Calculated properties

## amorphous InGaZnO4, O atom (neighbours Ga at 1.81 Å (which has 4 O), In at 2.07 Å (5 O), In at 2.11 Å (5 O); 3.23 Å from the defect) at an O vacancy (charge +1; the missing O was bonded to 2 In and 1 Ga; nearest metals In at 1.9 Å, In at 2.0 Å, Ga at 2.6 Å, Ga at 2.7 Å and In at 3.5 Å)
r2SCAN results
remark: not checked against measurements; a learned potential made the glass
oxygen-17 isotropic hyperfine coupling (HFC): -34.0 MHz
principal ¹⁷O hyperfine coupling constant of smallest magnitude: -23.1 MHz
principal ¹⁷O HFCC (middle in magnitude): -23.3 MHz
¹⁷O hyperfine principal value (largest in magnitude): -55.5 MHz

## A-type La2O3, point defect O_i, charge -2, atom: O with 6 La at 2.58 to 2.60 Å and 8 O at 2.65 to 3.07 Å, part of the defect
r2SCAN results
ground-state partial charge on oxygen from Bader analysis: -1.34 e

## α-cristobalite SiO2(101) with an Cl coverage of 4.9 nm⁻², etch step (*O)3SiCl + H2O(g) → (*O)3Si(OH) + HCl(g) (H2O replacing Cl), surface area of 1.63 nm² per cell
r²SCAN+rVV10 results
remark: this method missed its lab check on barriers; a higher saddle may lie on the way
activation barrier relative to the adsorbed state: 0.85 eV
transition state energy with respect to the separated reactants: 0.55 eV
reverse barrier height referenced to the adsorbed products: 1.01 eV
effective activation energy E_a,eff (largest uphill climb from any state to a later one, desorption included): 0.85 eV

## non-crystalline Si3N4 with 4.3 surface NH2 and 4.3 surface NH per square nanometer, reaction butanal → C4H8O* (in which the surface's Si-N bond parts), A = 1.16 nm² per cell
r²SCAN+rVV10 results
remark: this method missed its lab check on barriers; its edge-sharing tetrahedra may be unusually reactive; one patch of a glass that a learned potential made; the slab has a lower form
activation energy from the adsorbed state: 0.79 eV
E_TS relative to the separated reactants: 0.08 eV